With r2SCAN on HSE06 geometries, we obtain for the (Mg_In–V_In) defect complex in bixbyite In2O3 (charge -1, spin 1/2, on the In site with 6 O at a mean 2.18 Å and the In site with 6 O at a mean 2.19 Å, about C1 symmetry, nucleus: In with 6 O at 2.14 to 2.42 Å, 3.28 Å from the atom with the most spin) (remark: the isotropic part lacks core polarization) a ¹¹⁵In isotropic hyperfine constant of -37.9 MHz and a b(¹¹⁵In) (A∥ = a + 2b) of 0.64 MHz.